First-principles data

Calculations on a Bi dopant on an Ir site in alpha-Li2IrO3 (1 of 6 replaced) with r²SCAN (remark: doubtful) yield a substitution energy of 0.0 eV.
Calculations on BiPt14Si20 in P1, no. 1 (close pair) with PBEsol yield a density of states within about 0.4 eV of the Fermi energy of 0.276 states/eV per atom.
Calculations on Pd3Ge4(11-20) surface in R-3m, no. 166 (5.9 Å film) with MACE-MPA-0 (machine-learned potential) yield a surface energy σ of 0.8 J/m2.
Calculations on La6GeTe5(010) surface in C2/m, no. 12 (13.5 Å film) with HSE06 yield a calculated energy gap of 0.0 eV.
Calculations on the (110) surface of Fe4Pt3Ni in P4/mmm (7.5 Å film) with PBEsol yield a density of states within about 0.2 eV of the Fermi energy of 1.087 states/eV per atom, a spin polarization near the Fermi level of -52.19 % and a highest spin moment of any atom of 3.129 Bohr magnetons.
Calculations on the (11-20) surface of Zr6InC in R-3 (12.8 Å film) with r2SCAN+SOC (remark: doubtful: it includes the strain energy of another functional's geometry) yield a surface energy σ of 1.8 J/m2.
With HSE06, we obtain for CuKS(001) surface in Pnma, no. 62 (6.2 Å film) a mean NN distance of 2.513 angstrom, a film thickness t from the outermost nuclear positions of 3.968 angstrom and a shortest interatomic distance d_min of 2.159 angstrom.
Calculations on a neutral Cu vacancy (4-fold site) in Sr2IrCu3Ga4 in P-4m2 (30-atom cell) with BEEF-vdW yield a density of states within about 0.4 eV of the Fermi energy of 0.501 states/eV per atom.
With r²SCAN, we obtain for Sn-site Sb (SbSn) in SnAl2Te in I-42d, no. 122 (1 in 8) a unit-cell parameter a of 6.254 angstrom, a lattice constant c of 12.40 angstrom, a doped-site bond distance d_avg, averaged over the 4 nearest neighbours of 2.681 angstrom and a relative change in volume per atom of 0.078 %.
Calculations on In4Rh5Mn(110) surface in P4/mmm, no. 123 (6.7 Å film) with optB88-vdW yield a density of states within about 0.2 eV of the Fermi energy of 0.708 states/eV per atom, a spin polarization near the Fermi level of 15.07 % and a highest spin moment of any atom of 3.945 Bohr magnetons.
Calculations on As substituting for Co in Co3Si in P63/mmc (1 in 18) with PBEsol yield a density of states within about 0.4 eV of the Fermi energy of 1.238 states/eV per atom.
Calculations on the (010) surface of TiV2WN2 in Imm2 (4.2 Å film) with HSE06 yield a density of states within about 0.2 eV of the Fermi energy of 0.289 states/eV per atom.